Simulation summary

- Ta₄GaC₃ (space group P6₃/mmc), wavelength: 633, thickness: 10: DFT (r2SCAN) lowest of the three principal plasma energies 3.51 eV, ratio of the second-largest to the largest principal plasma energy 1, reflectance R at λ = 633 nm 56 %, localized surface plasmon resonance quality factor −ε1/ε2 at 633 nm 0.00, lightness L* 81, redness (a*) -4